antiparallel bilayer of GaSe in AbbA BaaB stacking, sites lettered from the bottom, anions in capitals / optB86b-vdW (remark: not checked against measurements) / interlayer shear mode of rigid layers: 12.7 cm-1 / interlayer breathing mode of rigid layers: 25.7 cm-1
bilayer of α-In2Se3-type In2S3 (fourfold side down) on α-In2Se3-type In2S3 (fourfold side up) in AcBbA BaAcB stacking, sites lettered from the bottom, anions in capitals / optB86b-vdW (remark: not checked against measurements; a layer's own planes slip at some shifts, so it may keep its form only by symmetry) / interlayer shear mode of rigid layers: 13.9 cm-1 / interlayer breathing mode of rigid layers: 26.3 cm-1
0°-aligned HfS$_{2}$ van der Waals bilayer with no lateral offset (AbC AbC), sites lettered from the bottom, anions in capitals / rev-vdW-DF2 (remark: not checked against measurements) / interlayer shear mode of rigid layers: 17.0 cm-1 / interlayer breathing mode of rigid layers: 32.7 cm-1
bilayer of α-In2Se3-type Ga2Se3 (fourfold side down) on α-In2Se3-type Ga2Se3 (fourfold side up) in AcBbA BaAcB stacking, sites lettered from the bottom, anions in capitals / r2SCAN+rVV10 (remark: not checked against measurements; rough, as the fitted sliding curve is poor) / interlayer shear mode of rigid layers: 11.7 cm-1
AbC BcA-stacked parallel SnS$_{2}$ bilayer, sites lettered from the bottom, anions in capitals / rev-vdW-DF2 (remark: not checked against measurements) / interlayer shear mode of rigid layers: 16.7 cm-1 / interlayer breathing mode of rigid layers: 31.9 cm-1
a bilayer of MoSSe (S-Mo-Se from the bottom) on MoSSe (Se-Mo-S from the bottom) in AbA BaB stacking, sites lettered from the bottom, anions in capitals / optB86b-vdW (remark: not checked against measurements) / interlayer shear mode of rigid layers: 18.4 cm-1 / interlayer breathing mode of rigid layers: 34.4 cm-1
bilayer of α-In2Se3 (fourfold side up) on α-In2Se3 (fourfold side down) in AbBcA BcAaB stacking, sites lettered from the bottom, anions in capitals / rev-vdW-DF2 (remark: not checked against measurements) / interlayer shear mode of rigid layers: 15.1 cm-1 / interlayer breathing mode of rigid layers: 21.3 cm-1
a parallel bilayer of CdI2-type ZnCl2 on H-MoTe2 in AbA BcA stacking, sites lettered from the bottom, anions in capitals, strained to a common lattice / r2SCAN+rVV10 (remark: not checked against measurements; rough, as the fitted sliding curve is poor) / interlayer shear mode of rigid layers: 15.3 cm-1
antiparallel bilayer of MoSe2 in AbA CbC stacking, sites lettered from the bottom, anions in capitals / rev-vdW-DF2 (remark: not checked against measurements) / interlayer shear mode of rigid layers: 12.8 cm-1 / interlayer breathing mode of rigid layers: 27.1 cm-1
antiparallel bilayer of WSe2 in AbA BaB stacking, sites lettered from the bottom, anions in capitals / optB86b-vdW (remark: not checked against measurements) / interlayer shear mode of rigid layers: 15.6 cm-1 / interlayer breathing mode of rigid layers: 26.3 cm-1